Computed values

| Crystal | Functional | Remark | Result |
|---|---|---|---|
| P4/mmm TiAlN2(001) [rock salt (100)] on Ia-3 Ho2O3(110) | r2SCAN+rVV10 | this method failed a lab check: work of separation | work of separation 1.67 J/m^2 |
| F-43m YNiBi(100) on I-43m Ca4Al6O13(100) | r2SCAN+rVV10 | - | work of separation 1.21 J/m^2; shortest film–substrate distance 1.92 Å; interface dipole potential step ΔV 2.16 eV |
| rhombohedral double perovskite Ba2BiSbO6 (0001) with a hexagonal MoS2 (0001) overlayer | r2SCAN+rVV10 | - | work of separation 0.30 J/m^2; shortest film–substrate distance 3.20 Å; interface dipole potential step ΔV 0.90 eV |
| antiferroelectric PbZrO3 (001) with a tetragonal Mo2N (001) overlayer | r2SCAN+rVV10 | this method failed a lab check: work of separation | work of separation 2.75 J/m^2 |